First-principles data

bare Ru(0001) surface, trimethylaluminium adsorbed on a full inhibitor layer of bis(dimethylamino)dimethylsilane (bound by SiMe2(NMe2)2 → SiC6H17N2* + ½ H2; 1.9 per nm²), 1.57 nm² surface unit cell, gas-phase pressure of 10 Pa; transition-state theory on rev-vdW-DF2//r2SCAN+rVV10 (remark: not checked against measurements; with estimated vibrations); log10 θ_eq of the intact molecule at 250 °C, neglecting reactions -4.9
bare W(110) surface, MoCl5 adsorbed on a full inhibitor layer of 1,2,4-triazole (bound by triazole → C2H3N3*; 2.7 per nm²), 1.48 nm² surface unit cell, gas-phase pressure of 10 Pa; transition-state theory on optB88-vdW//r2SCAN+rVV10 (remark: not checked against measurements; the inhibitors move aside, over an unknown barrier; with estimated vibrations); log10 θ_eq of the intact molecule at 400 °C, neglecting reactions 0.0
amorphous Al2O3 with 7.2 OH per nm², 1,3-diisopropylimidazol-2-ylidene adsorbed, 2.22 nm² cell, gas at 10 Pa; transition-state theory on rev-vdW-DF2//r2SCAN+rVV10 (remark: not checked against measurements; one patch of a glass that a learned potential made; the slab has a lower form); log10 θ_eq of the intact molecule at 250 °C, neglecting reactions 0.0
OH-terminated amorphous SiO2 (4.1 OH nm⁻²), MoOF4 adsorbed, 1.45 nm² surface unit cell, gas-phase pressure of 10 Pa; transition-state theory on rev-vdW-DF2//r2SCAN+rVV10 (remark: not checked against measurements; one patch of a glass that a learned potential made; the slab has a lower form); log10 θ_eq of the intact molecule at 250 °C, neglecting reactions -5.9
β-Si3N4(0001) surface terminated with 6.0 OH nm⁻² and 6.0 NH nm⁻², MoCl5 adsorbed on a full inhibitor layer of (dimethylamino)trimethylsilane (bound by SiMe3(NMe2) + H* → SiC3H9* + C2H7N; 2.0 per nm²), 1.50 nm² surface unit cell, gas-phase pressure of 10 Pa; transition-state theory on HSE06-D3(BJ)//r2SCAN+rVV10 (remark: not checked against measurements; the slab has a lower form; with estimated vibrations); log10 θ_eq of the intact molecule at 400 °C, neglecting reactions -9.2
bare Mo(110) surface, MoO2Br2 adsorbed on a full inhibitor layer of bis(dimethylamino)dimethylsilane (bound by SiMe2(NMe2)2 → SiC6H17N2* + ½ H2; 2.0 per nm²), 1.54 nm² surface unit cell, gas-phase pressure of 10 Pa; transition-state theory on optB88-vdW//r2SCAN+rVV10 (remark: not checked against measurements; it binds more strongly between the inhibitors; the adsorbed precursor is ionized, so this holds only at about one per cell; with estimated vibrations); log10 θ_eq of the intact molecule at 400 °C, neglecting reactions -2.9
amorphous HfO2 with 6.7 OH per nm², isopropoxodimethylaluminium adsorbed, 1.19 nm² cell, gas at 10 Pa; transition-state theory on rev-vdW-DF2//r2SCAN+rVV10 (remark: not checked against measurements; includes a rearrangement of the surface; one patch of a glass that a learned potential made); log10 θ_eq of the intact molecule at 250 °C, neglecting reactions 0.0
clean TiN(100), bis(ethylbenzene)molybdenum adsorbed on a full inhibitor layer of acetic acid (bound by AcOH → C2H3O2* + ½ H2; 5.6 per nm²), less one molecule per cell,, 1.78 nm² surface unit cell, gas-phase pressure of 10 Pa; transition-state theory on rev-vdW-DF2//r2SCAN+rVV10 (remark: not checked against measurements; with estimated vibrations); log10 θ_eq of the intact molecule at 250 °C, neglecting reactions -7.3
bare C54-TiSi2(001), tetrakis(dimethylamido)hafnium adsorbed, 1.57 nm² cell, gas at 10 Pa; transition-state theory on rev-vdW-DF2//r2SCAN+rVV10 (remark: not checked against measurements; the slab has a lower form); log10 θ_eq of the intact molecule at 250 °C, neglecting reactions 0.0
bare Cu(111) surface, bis(ethylcyclopentadienyl)ruthenium adsorbed on a full inhibitor layer of aniline (bound by aniline → C6H6N* + ½ H2; 5.4 per nm²), 1.48 nm² surface unit cell, gas-phase pressure of 10 Pa; transition-state theory on optB88-vdW//r2SCAN+rVV10 (remark: not checked against measurements; with estimated vibrations); log10 θ_eq of the intact molecule at 250 °C, neglecting reactions -9.2